Calculated properties

[DFT-HSE06] Si•(Si₂Ge) dangling bond near the HfO2/SiO2/Si0.5Ge0.5(001) interface with the Si0.5Ge0.5 held to the Si in-plane lattice, 0.6 Å into Si0.5Ge0.5 from interface 4, the lower-side (001) Si0.5Ge0.5–SiO2 interface (remark: one site in one model; this method failed its lab check on Si and SiC): vertical CTL from q = 0 to q = -1 with respect to the Si0.5Ge0.5 VBM = 0.65 eV, relaxation energy after the vertical transition from charge 0 to -1 = 0.35 eV, vertical CTL from q = -1 to q = 0 with respect to the Si0.5Ge0.5 VBM = -0.14 eV, relaxation energy after the vertical transition from charge -1 to 0 = 0.43 eV, configuration-coordinate difference ΔQ between the 0 and -1 charge states = 3.1 amu^½ Å